the gas-phase dissociation Pt(CO)2(NH3) → Pt(CO)2 + NH3
functional: r2SCAN-D4//ωB97X-D3(BJ)
remark: not checked against measurements
bond dissociation energy at 0 K: 0.59 eV

2×1-reconstructed Si(100) with both atoms of each dimer terminated by one Cl apiece, HfCl4 adsorbed, 1.18 nm² surface unit cell
functional: r2SCAN+rVV10
shortest distance from the molecule's Hf to the surface's Cl: 3.69 Å